* AuSn3 (P4/mmm): DFT (PBEsol) enthalpy of formation 0.1 eV atom⁻¹
* BiZn (Pbca): PET-OMat-S (machine-learned potential) enthalpy of formation 0.1 eV atom⁻¹
* TaBiSe$_{4}$ (P$\bar{6}$m2): PBE+D3(BJ) enthalpy of formation -0.3 eV atom⁻¹
* Zn$_{5}$MgO$_{6}$ (Cm): MACE-MPA-0 (machine-learned potential) enthalpy of formation -1.8 eV atom⁻¹